First-principles data

| formula | symmetry | case | theory | remark | result | observed |
|---|---|---|---|---|---|---|
| Cu2NiCoTe8 | P-3m1 | - | r²SCAN+rVV10 | - | net magnetic moment μ 0.0 Bohr magnetons per atom | - |
| NbSi2P4 | P63/mmc, hexagonal | - | r2SCAN | - | mass density 3.25 g/cc; cohesive energy per atom 4.58 eV atom⁻¹; density of states at the Fermi level 0.241 per eV per atom | - |
| GeS | Pm, monoclinic | - | DD-r²SCANH with spin-orbit coupling | - | calculated band gap Eg 1.1 eV | GeS (orthorhombic): band gap = 1.6 eV (indirect) |
| BiAlSiO5 | P21/c, monoclinic | Be substituting for Al (Be_Al) | r²SCAN, against HSE06's band edges | - | dopant acceptor ionization energy EA − EV 0.98 eV; energy separation between the deepest defect level and the nearest band edge 0.98 eV | - |
| Ag2GeS3 | Pnnm, orthorhombic | - | r²SCAN+rVV10 | - | ΔHf -0.3 eV atom⁻¹ | Ag2GeS3 (Cmc21): formation enthalpy = -0.342 eV/atom (298 K, EMF) |
| (102) GaAlGeO5 surface | P21/c, monoclinic | - | r2SCAN | - | specific surface energy 1.1 J/m^2 | - |
| BaAg2SiSe4 | I-42m, tetragonal | - | r2SCAN | - | electronic dielectric permittivity εel (r2SCAN meta-GGA) 6.63 | - |
| Be3Ga4Si3B2N12 | Pc, monoclinic | - | HSE06 | - | calculated band gap Eg 6.0 eV | - |
| BiSbSe3 | Pnma, orthorhombic | - | HSE06+D3 | - | ΔHf -0.4 eV atom⁻¹ | - |
| Nb3S4 | P63/m | - | r2SCAN | - | bulk modulus B 94 GPa | - |
| SbB3O6 | P212121, orthorhombic | - | r²SCAN+rVV10 | - | net magnetic moment μ 0.0 Bohr magnetons per atom | - |
| La2SnO5 | Pnma, orthorhombic | - | HSE06 | - | mean atomic volume 16 Å³/atom | - |
| AgGeSiP3 | Cm, monoclinic | - | r2SCAN | - | net magnetic moment μ 0.0 Bohr magnetons per atom | - |
| (10-1) CaY3Sb4S12 surface | Pm, monoclinic | - | PET-MAD, on structures that it relaxed and DFT didn't | on the first side of (10−1), O next to Ca, H to S | dissociation barrier of adsorbed H2O (MLIP, on MLIP-relaxed structures) 0.42 eV; transition-state energy for H2O dissociation (MLIP energies and geometries) -0.61 eV; MLIP energy of adjacent coadsorbed H2O fragments (MLIP-relaxed structures) -0.93 eV | - |
| (121) Ba3Sn(PF6)8 surface | Cm, monoclinic | - | r²SCAN+rVV10 | perhaps lowered by a distortion | specific surface energy 0.2 J/m^2 | - |
| CuAs | P63/mmc | - | r2SCAN | - | ΔHf 0.2 eV atom⁻¹ | - |
| BiP9 | P21/c, monoclinic | - | HSE06 | - | calculated Eg (direct) 2.48 eV; mass density 2.91 g/cc | - |
| CdF2·2H2O | P42/nmc | - | r²SCAN+rVV10 | - | calculated band gap Eg 4.3 eV | - |
| AuGeAsTe | R3m, rhombohedral | - | r²SCAN+rVV10 | - | mass density 7.25 g/cc; E_compound − E_competing phases 179 meV/atom; cohesive energy per atom 3.27 eV atom⁻¹; density of states at the Fermi level 0.28 per eV per atom | - |
| Mg2CdTe3 | Cmc21 | - | QSGW | - | calculated band gap Eg 3.8 eV | - |
| Zr2Al4C5 | R-3m, rhombohedral | dilute-limit O incorporation | r2SCAN | - | solution energy of O on the C site -6.28 eV; solution energy of O on the C site at saturation -1.02 eV; misfit volume of substitutional oxygen on the carbon sublattice -4.4 Å³ | - |
| Na2Ti5O11 | C2/m, monoclinic | - | PBEsol | - | ΔHf -2.9 eV atom⁻¹ | - |
| BaPdSe | Cmcm, orthorhombic | - | r²SCANh | - | ΔHf -1.5 eV atom⁻¹ | - |
| (11-20) LiAlZr6I12 surface | R-3, rhombohedral | - | r²SCAN+rVV10 | - | specific surface energy 0.2 J/m^2 | - |